Calculated properties

formula	symmetry	theory	result
monoclinic Cs<sub>2</sub>KGaI<sub>4</sub>	P2/m	r²SCAN+rVV10	effective electron mass in the b direction 0.32 m0; effective electron mass at 14° to the [101] direction 0.78 m0; effective electron mass at 12° to the [10−1] direction 3.4 m0
rhombohedral Li<sub>2</sub>SrPbBr<sub>6</sub>	R3	r²SCAN+rVV10	m<sub>e</sub>* in the ab plane 0.98 m0; conduction-band effective mass along c 0.86 m0
Sr3Ta4O12F2	R-3m	r²SCAN	m<sub>e</sub>* in the ab plane 1.1 m0; conduction-band effective mass along c 0.68 m0
monoclinic Li<sub>2</sub>Mg<sub>3</sub>MnO<sub>6</sub>	C2/m	r²SCAN+U	effective electron mass at 9° to the [101] direction 0.71 m0; effective electron mass in the b direction 3.0 m0; effective electron mass at 8° to the [10−1] direction 8.0 m0
TlCaBrCl2	Cmcm	r²SCAN+rVV10	effective electron mass in the b direction 0.41 m0; electron mass parallel to the a-axis 0.55 m0; conduction-band effective mass along c 0.73 m0
rhombohedral TlSrF<sub>3</sub>	R3c	r²SCAN	m<sub>e</sub>* in the ab plane 0.59 m0; conduction-band effective mass along c 0.55 m0
NaCrGeS3	P21/m	r²SCAN+rVV10	effective electron mass in the b direction 0.90 m0; effective electron mass at 5° to the [10−1] direction 4.0 m0; m<sub>n</sub>* at 23° to the bc-plane normal 8.6 m0
orthorhombic SrGdAuTe<sub>3</sub>	Cmcm	r²SCAN+rVV10	electron mass parallel to the a-axis 0.29 m0; effective electron mass in the b direction 0.92 m0; conduction-band effective mass along c 3.9 m0